DFT results

a Si dangling bond (backed by two Si and one O) near the interface of HfO2/SiO2 on Si(001), 0.5 Å into the Si from interface 4, the lower (001) face of Si against SiO2, total charge -1, reaction: Si-H + H in a bond of the channel → bare Si + H2 by HISS (remark: one path at one site in one model; the bonds that change differ from those named; the products have a lower arrangement; the same calculation in HSE06 missed its lab check) => energy of the final state relative to the neutral dangling bond alone, H2 in the gas and an electron at the conduction edge of Si 0.11 eV